{"compound": "AuBaSn(100)", "space_group": "Imm2, orthorhombic", "system": "slab thickness = 9.9 Å", "method": "r2SCAN meta-GGA", "electronic density of states near the Fermi level (within about 0.2 eV) [states/eV per atom]": 0.331}
{"compound": "Nb3In", "space_group": "Pm-3n", "system": "Mn substituting for Nb, 1 in 24", "method": "r2SCAN meta-GGA", "unit-cell edge length a [Å]": 5.302, "mean distance between the dopant and its 14 nearest neighbours [Å]": 3.093, "change in average atomic volume [%]": -0.259}
{"compound": "CoNb(10-10)", "space_group": "P63/mmc, hexagonal", "system": "slab thickness = 8.6 Å", "method": "HSE06 hybrid DFT", "work function Φ [eV]": 4.4}
{"compound": "Cu2O8Sr5", "space_group": "I4/mmm, tetragonal", "system": "neutral B interstitial defect, vs. pure elements, 45 atoms/cell", "method": "MACE-MPA-0 (machine-learned potential)", "formation energy [eV]": -4.0}
{"compound": "Pb4SnSTe4", "space_group": "Cm", "system": "(010) surface, 9.1 Å film", "method": "HSE06 hybrid DFT", "calculated bandgap energy [eV]": 1.3}
{"compound": "Ag2BrCl3", "space_group": "Pm, monoclinic", "method": "r2SCAN+D3(BJ)", "unit-cell edge length a [Å]": 6.645, "lattice parameter b [Å]": 3.617, "lattice constant c [Å]": 6.778, "D_calc [g/cm3]": 4.505, "nearest-neighbor distance averaged over all atoms [Å]": 2.488, "β angle of the conventional unit cell [°]": 114.5}
{"compound": "Sc2Pt4AlGe", "space_group": "Amm2", "system": "(010) surface, 8.8 Å film", "method": "DFT (PBEsol)", "specific surface energy [J/m²]": 1.8}
{"compound": "AuSe4Y5(100)", "space_group": "I4/m, tetragonal", "system": "slab thickness = 18.1 Å", "method": "N12", "remark": "doubtful: it includes the strain energy of another functional's geometry", "specific surface energy [J/m²]": 0.9}
{"compound": "As3W2", "space_group": "C2/m, monoclinic", "method": "vdW-DF2", "electronic density of states near the Fermi level (within about 0.4 eV) [states/eV per atom]": 0.382}
{"compound": "Al8CaFe4", "space_group": "C2/m, monoclinic", "method": "DFT (PBEsol)", "unit-cell edge length a [Å]": 9.973, "lattice parameter b [Å]": 8.629, "lattice constant c [Å]": 5.001}
{"compound": "AlBiO4", "space_group": "Cmmm", "method": "MACE-MPA-0 (machine-learned potential)", "shear modulus (VRH average) [GPa]": 90.26, "E_VRH [GPa]": 231.8, "Poisson's ratio (Voigt–Reuss–Hill average)": 0.284, "polycrystalline longitudinal elastic wave velocity vl [km s⁻¹]": 6.518, "isotropic aggregate VS [km s⁻¹]": 3.581, "θD^el [K]": 522.1}
{"compound": "stannite CdCu2SiTe4", "system": "substitutional Co impurity at the Cd site, 1/4 substitution", "method": "r2SCAN meta-GGA", "substitutional energy [eV]": 1.2}
{"compound": "FrInO2(110)", "space_group": "I-42d, tetragonal", "system": "slab thickness = 15.7 Å", "method": "r2SCAN+rVV10", "E_vac − E_VBM [eV]": 4.7}
{"compound": "AuCuSn3(010)", "space_group": "P-1, triclinic", "system": "slab thickness = 13.8 Å", "method": "DFT (PBEsol)", "nearest-neighbor distance averaged over all atoms [Å]": 2.717, "distance between the top and bottom atomic planes of the slab [Å]": 11.85, "minimum distance between any two atoms [Å]": 2.571}
{"compound": "Cs2UBr6 (cesium hexabromouranate(IV))", "space_group": "Fm-3m, cubic", "system": "(111)-oriented surface, slab thickness = 19.1 Å", "method": "r2SCAN meta-GGA", "remark": "doubtful: the run may have ended in a false, metastable or unconverged electronic or spin state", "E_vac − E_CBM [eV]": 3.7}
{"compound": "S6Se4Sn3Ti2", "space_group": "C2/m, monoclinic", "system": "atomically thin sheet, 2L", "method": "HSE06+D3(BJ)", "work function Φ [eV]": 6.1}